Simulation summary

formula; space group; case; theory; result
Au1 Cs1 Se2 Te1; C2/c, monoclinic; -; r²SCAN; calculated smallest direct gap 1.577 eV
pyrite-type MgTe2; Pa-3; (110) surface, 12.4 Å film; r²SCAN; electron affinity 3.8 eV